Compound  Space group  Case  Method  D(E) averaged from about 0.4 eV below to about 0.4 eV above E_F [states/eV per atom]
BaAuGe  #198  substitutional antimony on the germanium site, sublattice concentration 1/8  HSE06  0.382
MgSn2HgSe4  P2/m  neutral Mg-on-Sn antisite (site 1 of 2), 32-atom cell  PBEsol  0.191